When the neutral point defect Mn_Ca in a sheet of Ca2MnBr6 (27-atom cell) is calculated with DFT-LDA, the total magnetic moment per cell is 20 Bohr magnetons and the largest atomic spin magnetic moment is 4.802 Bohr magnetons.

When the point defect Cu_Ni in NiP2 (space group Pnnm, No. 58) (1 in 8) is calculated with MS1 (remark: doubtful: it includes the strain energy of another functional's geometry), the ΔE_sub is 1.89 eV.

We ran MS-B86bl on Hf2Ti2P5 (space group C2/m, No. 12) and found that its electronic DOS in a window of about ±0.4 eV centered on the Fermi energy is 0.353 states/eV per atom and its energy of mixing ΔE_mix (reference states: Ti4P5 and Hf4P5, both in space group I4/m) is 19.84 meV per atom.

We ran PBEsol+DMFT on a (10-11)-oriented Nb6Mn7 surface (space group R-3m, No. 166) (4.1 Å film) and found that its long-time d-shell moment in the paramagnet (maximum over sites) is 1.629 Bohr magnetons, its largest instantaneous d-electron local moment is 2.538 Bohr magnetons and its m*/m_band is 1.866.